First-principles data

CuCrO(AsO4) in C2/c by r2SCAN+rVV10 (remark: the magnetic order is undecided) -> maximum local magnetic moment 2.41 μ_B, net magnetization 0.25 T, energy gain of the FM state over the most stable alternative spin configuration -26.7 meV per magnetic atom
IrRh3Mn3Sb in R3m by r2SCAN+rVV10 -> maximum local magnetic moment 3.95 μ_B, net magnetization 1.40 T, abs(P(E_F)) 100 %, energy gain of the FM state over the most stable alternative spin configuration 41.8 meV per magnetic atom
Pt2CoO6 in P-31m by r²SCAN -> maximum local magnetic moment 0.70 μ_B, net magnetization 0.00 T, energy gain of the FM state over the most stable alternative spin configuration -9.3 meV per magnetic atom
CrRb2Cl4 in I4/mmm by r2SCAN+U+rVV10 (remark: the magnetic order is undecided) -> maximum local magnetic moment 3.52 μ_B, net magnetization 0.24 T, abs(P(E_F)) 100 %, energy gain of the FM state over the most stable alternative spin configuration 0.0 meV per magnetic atom [measured: ordered moment = 3.8 μB (K2NiF4 type, for Cr, 4.3 K, neutron scattering); CrRb2Cl4 (phase not stated): saturation magnetisation = 0.227 T]
Fe2KCsO4 in C2221 by r²SCAN -> maximum local magnetic moment 3.48 μ_B, net magnetization 0.00 T, energy gain of the FM state over the most stable alternative spin configuration -488 meV per magnetic atom
Mn2BrCl3 in P21 by r2SCAN+U -> maximum local magnetic moment 4.49 μ_B, net magnetization 0.00 T, energy gain of the FM state over the most stable alternative spin configuration -27 meV per magnetic atom
CuPbO2 in Imma by HSE -> maximum local magnetic moment 0.70 μ_B, net magnetization 0.00 T, energy gain of the FM state over the most stable alternative spin configuration -42 meV per magnetic atom
MnCoBi2O6 in P21/c by r²SCAN -> maximum local magnetic moment 2.63 μ_B, net magnetization 0.60 T, energy gain of the FM state over the most stable alternative spin configuration 3 meV per magnetic atom
orthorhombic MnBiO3 by GGA-PBE -> maximum local magnetic moment 3.12 μ_B, net magnetization 0.00 T, energy gain of the FM state over the most stable alternative spin configuration -18 meV per magnetic atom [measured: MnBiO3 (monoclinic perovskite, C2): ordered moment = 3.2 μB (for Mn, 20 K, neutron powder diffraction); MnBiO3 (perovskite): saturation moment per atom = 0.72 μB]
CrTlCl3 in C2/c by r²SCAN -> maximum local magnetic moment 3.37 μ_B, net magnetization 0.00 T, energy gain of the FM state over the most stable alternative spin configuration -42 meV per magnetic atom
VCl2 in Pbcn by r²SCAN -> maximum local magnetic moment 2.45 μ_B, net magnetization 0.00 T, energy gain of the FM state over the most stable alternative spin configuration -11.9 meV per magnetic atom
TaFeZn2O6 in R3 by r²SCAN -> maximum local magnetic moment 3.88 μ_B, net magnetization 0.00 T, energy gain of the FM state over the most stable alternative spin configuration -14 meV per magnetic atom